With PBEsol+DMFT, we obtain for Co substituting for Al (site 1 of 2) in Sc9Al3O2 (P-3m1) (16.7% Co) a maximum long-time d-shell magnetic moment in the paramagnetic phase of 0.483 μB and a highest instantaneous on-site magnetic moment of the d electrons of 1.597 μB.
With PBEsol+DMFT, we obtain for intermetallic MnFe2CoNi2(110) (P4mm, no. 99) (3.5 Å thick) a maximum long-time d-shell magnetic moment in the paramagnetic phase of 3.839 μB and a highest instantaneous on-site magnetic moment of the d electrons of 3.933 μB.
With PBEsol+DMFT, we obtain for Ti4IrAu (P4/mmm) a maximum long-time d-shell magnetic moment in the paramagnetic phase of 0.098 μB, a highest instantaneous on-site magnetic moment of the d electrons of 1.661 μB and a quasiparticle mass enhancement of 1.130.
Calculations on a (111)-oriented slab of intermetallic VRu3 (~9 Å thick, outermost Ru replaced by Ir) with PBEsol+DMFT yield a maximum long-time d-shell magnetic moment in the paramagnetic phase of 0.180 μB, a highest instantaneous on-site magnetic moment of the d electrons of 1.862 μB and a quasiparticle mass enhancement of 1.129.